Simulation summary

We ran r2SCAN on the (100) surface of Y5Al [P4/mmm] (ending in half a plane of Y2Al over 3 Y) and found that its outer atoms move out from slab middle (Y) is -0.06 Å and its outer atoms move out from slab middle (Al) is -0.31 Å. When the (110) surface of CoCrO4 [Cmcm] (ending in O over Cr and 2 O) is calculated with r2SCAN+U, the outer atoms move out from slab middle (O) is -0.13 Å. We ran r2SCAN+U on the (20-1) surface of SrNi2(PO4)2·2H2O [C2/m] (ending in half a plane of SrNi2 over 2 O) and found that its outer atoms move out from slab middle (Sr) is -0.53 Å. When the (100) facet of Sb2Se3 [Fdd2] (Sb-terminated, with Se beneath) is calculated with r2SCAN+rVV10, the outer atoms move out from slab middle (Sb) is -0.01 Å.